Simulation summary

formula & system & method & remark & Hirshfeld moment of Bi [μB] & net spin moment [μB] \\
\hline
single Bi atom on freestanding pristine monolayer 1T-SnS₂ & relaxed adsorption geometry & r2SCAN+rVV10 & the spin state depends on the k-mesh & 0.04 & 1 \\
one Bi atom on free-standing graphene with a divacancy rebuilt as three pentagons and three heptagons & where it lands & r2SCAN+rVV10 & the spin state depends on the k-mesh & 1.74 & 1.99 \\